Computed values

DFT-PBEsol gives Al3In2NAs4 [Imm2] an average DOS within approximately ±0.4 eV of the Fermi level of 0.058 states/eV per atom, a shear modulus (VRH average) of 36.64 GPa, an E_Hill of 94.46 GPa, a frequency of the highest optical mode at Γ in the computed cell of 481.1 cm⁻¹, an In5NAs4–Al5NAs4 mixing energy (Imm2 endmembers as reference) of 55.03 meV/atom and a ν_H of 0.289. HSE12 gives VMoSi4 [C2/m] an average DOS within approximately ±0.4 eV of the Fermi level of 0.254 states/eV per atom.